r2SCAN gives BiNbNiSe3 (space group P2_1/m) a Bi-6s N(EF) per eV per Bi atom of 0.008, a Bi-6p N(EF) per eV per Bi atom of 0.76, a Ni-3d N(EF) per eV per Ni atom of 0.42, a Nb-4d N(EF) per eV per Nb atom of 0.53 and a Se-4p N(EF) per eV per Se atom of 0.16.

r2SCAN gives Mg4In4Ga (space group I4/mmm) an In-5s N(EF) per eV per In atom of 0.12, an In-5p N(EF) per eV per In atom of 0.37, a Ga-4s N(EF) per eV per Ga atom of 0.081 and a Ga-4p N(EF) per eV per Ga atom of 0.40.